DFT results

[r²SCAN+U] rhombohedral Bi1 Ni2 O6 Sc1 [R3]: hole eff. mass (ab plane) = 5.9 m₀, effective hole mass along the crystallographic c axis = 4.0 m₀